Crystal  Space group  System  experimental value  Functional  Result
ZnH(OH)  P3m1  -  -  r2SCAN+rVV10  volume 10 A^3/atom
Cu2SiSe2S  Cc  (010) surface  -  r2SCAN  surface energy γ 0.4 J m-2
rhombohedral MgPtAl2O6  R3  -  -  r2SCAN  calculated lowest direct bandgap 2.94 eV
trigonal FeCo2Pt6  P-31m  -  -  r2SCAN  bulk modulus B0 232 GPa
orthorhombic strontium pyrotantalate (Sr2Ta2O7)  Cmcm  -  -  r2SCAN  formation energy per atom -3.3 eV per atom
ScNi4Si  Cmmm  (201) surface, no spin  -  r2SCAN  surface energy γ 2.2 J m-2
cubic CuNiSc4S8  F-43m  -  -  r2SCAN  G 25 GPa; Young's modulus 67 GPa
cubic Rb3NbO4 (110)  P213  -  -  r2SCAN  surface energy γ 0.3 J m-2
triclinic NaOH·H2O  P-1  -  -  r2SCAN+rVV10  calculated VBM–CBM gap 5.0 eV
orthorhombic Rb2Mg17Te18  Cmm2  -  -  r2SCAN+rVV10  magnetization M 0.0 μB per atom
triclinic CoAlGeO5  P-1  -  -  r2SCAN  magnetization M 0.0 μB per atom
tetragonal titania (TiO2)  I4/mmm  -  TiO2 (phase not stated): band gap 3.2 eV (pure)  HSE06  calculated VBM–CBM gap 3.2 eV